Simulation summary

When intermetallic SrLaMg4Pt2 (space group Amm2, orthorhombic) is calculated with DFT (r2SCAN), the 11 component of the elastic stiffness tensor in Voigt notation is 84.3 GPa, the 12 component of the elastic stiffness tensor in Voigt notation is 49.3 GPa, the 13 component of the elastic stiffness tensor in Voigt notation is 27.9 GPa, the 22 component of the elastic stiffness tensor in Voigt notation is 85.7 GPa, the 23 component of the elastic stiffness tensor in Voigt notation is 42.5 GPa and the 33 component of the elastic stiffness tensor in Voigt notation is 80.5 GPa. When intermetallic Fe6Ni5Pd (space group Cmmm, orthorhombic) is calculated with DFT (r2SCAN), the average Bader charge of Fe is 0.36 e, the average Bader charge of Ni is -0.29 e and the average Bader charge of Pd is -0.71 e. We ran DFT (r2SCAN) on intermetallic Ba4Ag (space group Pm-3m, cubic) and found that its 400–700 nm absorption cross section per volume of a sphere in water in the small-particle limit is 66 μm²/μm³ and its 700–1350 nm absorption cross section per volume of a sphere in water in the small-particle limit is 7.3 μm²/μm³. When Cr2MnAl (space group Immm) is calculated with DFT (r2SCAN), the Cr 3d orbital occupancy per atom is 5.0, the chromium 3d band centre (filled states only, Fermi level at zero) is -2.60 eV, the Mn 3d orbital occupancy per atom is 5.7, the manganese 3d band centre (filled states only, Fermi level at zero) is -3.29 eV, the Al 3p orbital occupancy per atom is 2.7 and the aluminum 3p band centre (filled states only, Fermi level at zero) is -3.60 eV. When C12H12CrO6 (space group R3, rhombohedral) is calculated with r2SCAN+rVV10 shifted to the HSE06 gap, the refractive index perpendicular to the c axis at 589 nm is 1.87 and the index of refraction along c at a wavelength of 589 nm is 1.92. We ran r2SCAN+rVV10 on Cs2TlSb2Cl9 (space group P-3m1) and found that its Cs 5p orbital occupancy per atom is 6.0, its band center ε_5p − E_VBM of occupied Cs states is -7.69 eV, its Tl 6s orbital occupancy per atom is 2.0, its band center ε_6s − E_VBM of occupied Tl states is -4.95 eV, its Tl 6p orbital occupancy per atom is 0.5 and its Sb 5s orbital occupancy per atom is 1.9. When niobium tribromide (space group P-1, triclinic) is calculated with r2SCAN+rVV10, the theoretical smallest direct gap is 0.39 eV. When intermetallic PtGa3 (space group Cmcm, orthorhombic) is calculated with DFT (r2SCAN), the N(EF) with SOC is 0.25 per eV per atom. When Cr2TiO8 (space group C2/c) is calculated with r2SCAN+rVV10, the me* is 5.60 mₑ. We ran hybrid DFT (HSE06) on yttrium silver chromium oxide (YAgCr2O8) (space group I-4, tetragonal) and found that its theoretical band gap Eg is 2.5 eV. When intermetallic Y6CuAl5 (space group Cmmm, orthorhombic) is calculated with DFT (r2SCAN), the closest Y–Cu contact distance is 3.05 angstrom and the closest Y–Al contact distance is 3.08 angstrom. When NaBiTeS (space group R3m, rhombohedral) is calculated with r2SCAN+rVV10, the formation enthalpy is -0.7 eV atom⁻¹. We ran r2SCAN+U on manganese vanadium oxide (MnV3O8) (space group C2, monoclinic) and found that its Mn-site Vzz is -0.78 ×10²¹ V/m², its η of the EFG at Mn is 0.12, its absolute value of eQV_zz/h at the manganese nucleus is 6.24 MHz and its frequency of the uppermost Mn NQR line is 1.87 MHz. We ran DFT (r2SCAN) on lanthanum gold nitride (LaAuN) (space group P4/nmm, tetragonal) and found that its La-site Vzz is 8.37 ×10²¹ V/m², its η of the EFG at La is 0.00, its absolute value of eQV_zz/h at the lanthanum nucleus is 41.7 MHz, its frequency of the uppermost La NQR line is 8.93 MHz, its N-site Vzz is 5.19 ×10²¹ V/m² and its η of the EFG at N is 0.00. We ran r2SCAN+rVV10 on calcium copper antimonide (Ca6CuSb2) (space group P-62m, hexagonal) and found that its N(EF) with SOC is 0.13 per eV per atom. We ran r2SCAN + SOC on thallium lead mercury bromide (Tl2PbHgBr4) (space group C2/m, monoclinic) and found that its energy separation of the spin-split valence bands is 0.00 meV, its valence-band spin-splitting coefficient α is 0.00 eV Å, its spin-orbit-induced spin splitting in the conduction band is 0.00 meV and its spin-splitting coefficient αCB is 0.00 eV Å. When ordered Rb0.5Li0.5PbCl3 (space group R3, rhombohedral) is calculated with r2SCAN+rVV10 shifted to the HSE06 gap, the static refractive index n(0) is 1.90, the high-frequency dielectric constant ε∞ is 3.60, the real part of the complex refractive index at 589 nm is 1.96, the Δn(λ → ∞) is 0.011, the Δn at 589 nm is 0.011 and the Abbe number Vd is 20. We ran DFT (r2SCAN) on intermetallic CaAg5Al7 (space group Imm2, orthorhombic) and found that its imaginary part of the interband dielectric function at 3 eV is 16 and its imaginary part of the interband dielectric function at 5 eV is 3.6. When TiVCP (space group P-6m2) is calculated with DFT (r2SCAN), the average Bader charge of Ti is 1.62 e, the average Bader charge of V is 1.40 e, the average Bader charge of C is -1.82 e and the average Bader charge of P is -1.20 e. When plutonium platinum silicide (PuPt2Si2) (space group P4/nmm, tetragonal) is calculated with DFT (r2SCAN), the average atomic basin volume of plutonium from Bader analysis is 19.6 Å3, the average atomic basin volume of platinum from Bader analysis is 22.5 Å3 and the average atomic basin volume of silicon from Bader analysis is 11.4 Å3. When cesium silver cadmium bromide (Cs3Ag2CdBr9) (space group P-3m1, trigonal) is calculated with r2SCAN+rVV10, the PDOS(EF) of silver 4d orbitals per eV per atom of Ag is 0.44, the PDOS(EF) of cadmium 4d orbitals per eV per atom of Cd is 0.020 and the PDOS(EF) of bromine 4p orbitals per eV per atom of Br is 0.26. We ran DFT (r2SCAN) on Sc3IrO6 (space group R-3) and found that its 15 component of the elastic stiffness tensor in Voigt notation is -5.6 GPa. When LiPbSbS3 (space group P21/m, monoclinic) is calculated with hybrid DFT (HSE06), the theoretical smallest direct gap is 1.44 eV, the theoretical band gap including spin-orbit coupling is 1.20 eV and the theoretical min. direct gap (incl. SOC) is 1.25 eV. When Ni3FeSn2(PO4)6 (space group R3, rhombohedral) is calculated with r2SCAN+U, the total magnetic moment per atom is 0.1 μB/atom.